Calculated properties

Calculations on the reaction O-Sn(iPr)(NMe2)2* + H2O → O-Sn(iPr)(NMe2)(OH)* + HNMe2 (co-reactant's ligand exchange; following O-H* + Sn(iPr)(NMe2)3 → O-Sn(iPr)(NMe2)2* + HNMe2; the grafted Sn is bonded to one O of the surface) on α-cristobalite SiO2(101) with 4.9 single silanols per nm² (1.63 nm² cell) with HSE06-D3(BJ)//r²SCAN+rVV10 with a CCSD(T) cluster correction (remark: not checked against measurements) yield an adsorption energy before reaction (negative if bound) of -0.65 eV, a reaction energy (from the separated reactants to the separated products) of -0.06 eV, a reaction energy (from the separated reactants to the adsorbed products, before desorption) of -0.66 eV and a desorption energy of the gaseous product of 0.60 eV.
With G0W0@ωB97X-D3(BJ)//ωB97X-D3(BJ), we obtain for gaseous Hf(OMe)3(OSiMe3) (name: trimethoxo(trimethylsiloxo)hafnium) (remark: not checked against measurements) a binding energy of occupied level 19 (counted from the highest, with levels of like energy grouped) of 30.0 eV.